According to PBEsol, IrCr8C7 in P-6m2, hexagonal has a net magnetization of 0.00 μ_B/atom.
At the r2SCAN level, Ag2CoFe in P4/mmm, tetragonal shows a D_calc of 9.42 g/cm3, an energy relative to the most stable decomposition products of 286 meV atom⁻¹, a cohesive energy of 3.61 eV per atom and an electronic density of states at the Fermi level N(EF) of 0.40 per eV per atom.